First-principles data

[PBE] InBNSb (P3m1), under biaxial strain of +1.5% in the (112̄0) plane: density of states at the Fermi level = 0.184 states/eV per atom, energy relative to the unstrained cell = 4.675 meV/atom, mean in-plane stress, positive in tension = 2.614 GPa
[PBEsol] TaNbSb₂ (Imm2): density of states at the Fermi level = 0.116 states/eV per atom
[r2SCAN+rVV10] Ga2NP (P3m1), +3% biaxial strain in the (0001) plane, other dimensions held: density of states at the Fermi level = 0.069 states/eV per atom
[PBE] SiPb (Fm-3m): density of states at the Fermi level = 0.609 states/eV per atom, mean Fermi velocity = 13.14 10⁵ m/s